Within transition-state theory on r2SCAN+rVV10, the reaction SiHCl3(g) → SiCl3* + H* (dissociative adsorption) at two neighbouring atoms of a step's edge (bare Si and bare Si) on otherwise H-covered Si(001)-2×1 with unrebonded SB steps (4.73 nm² cell) (remark: this method missed its lab check on barriers; a spin crossing wasn't calculated; its electronic state is in doubt) is found to have a log10 of the rate constant of crossing the barrier in s⁻¹ (from the adsorbed state, 800 °C) of 10.3 and a log10 of the rate constant of crossing the barrier in s⁻¹ (from the adsorbed state, 1000 °C) of 10.6.